DFT-r2SCAN run on ScCo2Sn2 (No. 59) finished: largest atomic moment = 1.28 μB, magnetisation = 0.00 T, size of the spin polarisation at Fermi level = 0.00 %, lead of parallel spins over the best other order = -10 meV per magnetic atom
r2SCAN+rVV10 run on GaAlSb2 (No. 115) finished: change of the mean refractive index with pressure = -31.54 10⁻³ per GPa, largest stress-optic coefficient = 28.69 per TPa, largest acousto-optic figure of merit for longitudinal sound = 85.96 10⁻¹⁵ s³/kg, largest Brillouin figure n⁷p²/ρv = 1537 10⁻⁹ m² s/kg
Boltzmann equation in r2SCAN+rVV10 run on BeSnSb2 (No. 122) finished: share of the lattice thermal conductivity that is tunnelling between modes at 300 K by the Boltzmann equation in r2SCAN = 0.43 %, ratio of the best direction's lattice thermal conductivity to the worst's at 300 K by the Boltzmann equation in r2SCAN = 1.15, lattice thermal conductivity in its worst direction at 300 K by the Boltzmann equation in r2SCAN = 18.27 W/(m K), mean width of the phonons, as a share of their frequency, at 300 K by the Boltzmann equation in r2SCAN = 0.45 %, mean lattice thermal conductivity at 300 K by the Boltzmann equation in r2SCAN = 20.07 W/(m K)
DFT-HSE06 run on Cu2HgIn2S5 (C2221) finished: calculated least direct gap = 1.05 eV, density = 5.33 g/cm³, energy above competing phases = 3 meV/atom
DFT-r2SCAN run on Cr5Se8 (No. 12) finished: density = 5.56 g/cm³, energy above competing phases = 4 meV/atom, cohesive energy = 3.69 eV/atom, states at Fermi level = 0.29 per eV per atom
r2SCAN+rVV10, for the best-conducting or the mean polarisation run on Bi2InTe4 (No. 166) (remark: above a zero of ε1 at 0.44 eV that is too damped to count) finished: energy of the lowest plasmon for the best-conducting or the mean polarisation = 15.73 eV
DFT-r2SCAN run on SrLaGaO4 (Cmcm), (010) surface finished: ionization energy = 4.49 eV
DFT-r2SCAN run on MgPd5Te (P4/mmm), (001) surface finished: work function = 4.93 eV